WC run on CrW [Pm-3m, cubic] finished: density of states within about 0.4 eV of the Fermi level = 0.567 states/eV per atom
HSE run on Ga2Pt2Ca, slab model of the (100) surface, about 8 Å thick (on the ordered crystal's own axes) finished: density of states within about 0.2 eV of the Fermi level = 0.340 states/eV per atom
HSE run on Ti4C3As [P63/mmc] finished: density of states within about 0.4 eV of the Fermi level = 0.276 states/eV per atom
PET-OMAD-S (machine-learned potential) run on AuAg4 [R-3m], (10-11) surface, 7.4 Å film finished: surface energy = 1.18 J/m²
GGA-PBEsol run on WSTe, Sb substituting for Te in a sheet, 1 in 12 finished: calculated widest gap near the Fermi level = 1.060 eV, calculated gap between filled and empty levels = 0.000 eV
AM05 run on PtCoFe [P-6m2, hexagonal], (11-20) facet, 6.1 Å film finished: work function = 4.79 eV
BEEF-vdW run on L12-ordered PtFe3, cadmium atom occupying a platinum lattice site, 1 in 8 finished: density of states within about 0.4 eV of the Fermi level = 1.080 states/eV per atom, spin polarisation near the Fermi level = -46.16 %, net spin moment of the cell = 64.72 μB, largest spin moment on one atom = 2.616 μB
r²SCAN run on ZnTe [Pmmn, orthorhombic], (010) facet, 13.2 Å film finished: surface energy = 0.16 J/m² [measured: ZnTe (F-43m): surface energy 0.56 J/m² ((110) face, fracture energy, fracture experiments)]
GGA-PBEsol run on InCuSc [P-62m, hexagonal], (10-10) facet, 12.7 Å film finished: work function = 3.81 eV
HSE run on W3Ta2 [R-3m, rhombohedral], neutral vacancy on the tungsten sublattice (next to 4 Ta and 4 W), 35-atom cell finished: density of states within about 0.4 eV of the Fermi level = 0.451 states/eV per atom
GGA-PBEsol run on Zn3CrZr4 [P4/mmm, tetragonal] finished: formation energy = -0.18 eV per atom
GGA-PBEsol run on Rh3Cu4Ni [Cmmm] finished: mean distance from Cu to its 12 nearest neighbours = 2.585 Å
HSE run on KGaPH [P3m1] finished: calculated widest gap near the Fermi level = 2.704 eV, calculated gap between filled and empty levels = 2.704 eV
r²SCAN run on AlPd3Ni3Ta [Fmm2, orthorhombic] finished: density of states within about 0.4 eV of the Fermi level = 0.283 states/eV per atom, energy of mixing from TaPd6Al and TaNi6Al in the P4/mmm structure = 55.65 meV/atom
SevenNet-0 (machine-learned potential) run on Ir3HfCa2 [P63/mmc, hexagonal], neutral antisite hafnium on the iridium sublattice, 36-atom cell, from the pure elements finished: formation energy = 1.90 eV
SevenNet-0 (machine-learned potential) run on Ru3Sc3Ge2Si [P-62m, hexagonal] finished: formation energy = -0.90 eV per atom